DFT results

1. rhombohedral Lu₂Pt₃Au₃ [R3̄m]: r2SCAN meta-GGA shear modulus 32 GPa, Young's modulus 90 GPa